Computed values

rhombohedral C5 Si4 Zr1 (R3m) | DFT-PBE | mean atomic volume: 12 Å³ per atom
tetragonal Mg1 O4 Sn3 (P4mm), at 0.5 gigapascals | HSE06@PBE | theoretical energy band gap: 1.6 eV
trigonal Cd1 O3 Zn2 (P3m1) | DFT (r2SCAN) | cell parameter a: 3.316 Å | unit-cell parameter c: 8.356 Å | ρ_calc: 6.076 g/cm^3 | nearest-neighbor distance averaged over all atoms: 1.997 Å
tetragonal Mn2 Pd1 Rh1 (P4/mmm) | DFT-PBE (remark: not the ground state) | ρ_calc: 9.040 g/cm^3 | nearest-neighbor distance averaged over all atoms: 2.658 Å | cell parameter a: 3.095 Å | unit-cell parameter c: 6.123 Å | mean distance between the rhodium site and the 8 closest atoms: 2.645 Å